Calculated properties

wurtzite ZnO(10-10) fluorinated to 11.9 F/nm², surface Zn atom (bonded to 3 O and 2 F; 1.4 Å below the adsorbate-free surface's top heavy atom) beside intact adsorbed iPrOH, at a coverage of 0.75/nm² / HSE06 ΔSCF on r2SCAN+rVV10 geometries (remark: its lab check passed, but had no case like this; the surface is metastable, as it has a lower form; a bond of the surface opens) / core-level Zn 2p3/2 binding-energy shift (relative to the substrate's own line): 0.16 eV